Simulation summary

At the harmonic transition-state theory on r2SCAN+rVV10//rev-vdW-DF2 level, the reaction AlH3(N(CH3)3)* → AlH3* + N(CH3)3* on Ir(111) precovered with 11.6 Al per nm² (A = 1.03 nm²) (remark: the same calculation in rev-vdW-DF2 missed its lab check on clean surfaces' barriers; the barrier may be too high, as the path starts above the reactants' lowest state; the saddle has no imaginary mode on a rigid slab; the search may have missed a lower arrangement of the layer; may be too fast, as any rise to the separated fragments isn't counted) shows a log10 of the reaction probability per gas-surface collision at 300 °C of 0.0. According to ωB97M-V//ωB97X-D3(BJ), the gas-phase dissociative electron attachment e⁻ + AlCpH2 → AlH2⁻ + Cp (remark: not checked against measurements) has a reaction threshold energy from thermochemistry at 0 K of 2.39 eV.